formula; space group; functional; electron band mass [m_0]
ordered Cd0.5Zn0.5Te0.25Se0.75; C2; r²SCAN+rVV10; 0.11
K3La2SmTe6; C2/m; r²SCAN+rVV10; 0.55
Na3RuH7; P42/mnm; DFT-r2SCAN; 0.81
SrLa2Se4; Pnma; r²SCAN+rVV10; 0.69